Computed values

- Ba2Ca2BiSbO [I4mm, #107]: r2SCAN and r2SCAN+rVV10 static relative permittivity 20
- orthorhombic FeSi2: r2SCAN static relative permittivity 39; vs experiment: static permittivity 31 (β, direct measurement)
- ordered CdSe0.75S0.25 [Pmn21, #31]: r2SCAN and r2SCAN+rVV10 static relative permittivity 9
- scheelite-type CaZnF4: r2SCAN static relative permittivity 12